Calculations on a surface Ga atom (bonded to 3 O, and to N of the adsorbate; 0.2 Å below the adsorbate-free surface's top heavy atom; one of 3 alike) beside intact adsorbed Hf(NMe2)4 on bare β-Ga2O3 (010) surface (at a coverage of 0.73/nm²) with PBEsol ΔSCF on r2SCAN+rVV10 geometries (remark: its lab check passed, but had no case like this; the surface is metastable, as it has a lower form; partly dissociated, with a bond stretched by over 18%; a bond of the surface opens) yield a core-level Ga 2p3/2 binding-energy shift (relative to the substrate's own line) of -0.15 eV.